Formula	Symmetry	Method	Result
orthorhombic NbCs₂AtBr₅	No. 42	r2SCAN+rVV10	net moment 0.0 μB/atom
Y8GaSn2	C2/m	r2SCAN	energy of formation -0.4 eV/atom
monoclinic Cu₂Br₃Cl	No. 12	r2SCAN+U+rVV10	net moment 0.0 μB/atom
NiGa2Se4	P-3m1	r2SCAN+rVV10	bulk over shear modulus 1.71; longitudinal sound speed 3.63 km/s; transverse sound speed 2.08 km/s; mean sound speed 2.31 km/s; Debye temperature 244 K; minimum lattice thermal conductivity 0.54 W/(m K)
triclinic silver copper fluoride (AgCuF₃)	No. 2	r2SCAN	elastic constant (C11) 98.7 GPa; elastic constant (C12) 67.1 GPa; elastic constant (C13) 56.1 GPa; elastic constant (C22) 108 GPa; elastic constant (C23) 67.3 GPa; elastic constant (C33) 94.5 GPa
tetragonal Hf-Ru-In compound Hf₂Ru₃In	No. 123	r2SCAN	elastic constant (C11) 362 GPa; elastic constant (C12) 124 GPa; elastic constant (C13) 122 GPa; elastic constant (C33) 336 GPa; elastic constant (C44) 83.8 GPa; elastic constant (C66) 101 GPa
monoclinic sodium titanium fluoride (Na₅Ti₂F₁₃)	No. 12	r2SCAN	electron mass (along b) 11 m_e; electron mass (normal to the ab plane) 11 m_e; electron mass (along a) 37 m_e
tetragonal Fe-Rh-Pt-Ga compound FeRhPtGa	No. 119	r2SCAN	states at Fermi level with spin-orbit coupling 0.24 per eV per atom
tetragonal B (elemental boron)	No. 134	r2SCAN	permittivity at 633 nm (ε1) 0.03; permittivity at 633 nm (ε2) 3.5
Ca3Pb	Pm-3m	r2SCAN	mean Bader basin volume (Ca) 18.3 Å³; mean Bader basin volume (Pb) 61.6 Å³
SrMg2AuSn	I4mm	r2SCAN	volume 26 Å³/atom
monoclinic Mg-Cu-Ag-Bi compound Mg₂CuAgBi₂	No. 6	r2SCAN	energy of formation -0.1 eV/atom
monoclinic yttrium copper sulfide (Y₆CuS₅)	No. 12	r2SCAN	elastic constant (C46) 20.0 GPa
hexagonal Ce-Zn-Ga compound CeZnGa	No. 194	r2SCAN	permittivity at 633 nm (ε1) -1.1; permittivity at 633 nm (ε2) 19
orthorhombic europium rhodium boride (Eu₂Rh₅B₄)	No. 69	r2SCAN	log moment slope with log volume 0.08; hydrostatic bulk modulus 174 GPa
orthorhombic Sr-Cu-Zn compound Sr₃Cu₃Zn₂	No. 63	r2SCAN	electrons per atom (filled shells, Cu 3d) 9.9; band centre from the Fermi level (filled shells, Cu 3d) -2.91 eV; electrons per atom (filled shells, Zn 3d) 10; band centre from the Fermi level (filled shells, Zn 3d) -7.48 eV